DFT results

r²SCAN+rVV10 run on Ag₂TeCl₆ [R3̄, #148] finished: V/N = 24.9 Å^3/atom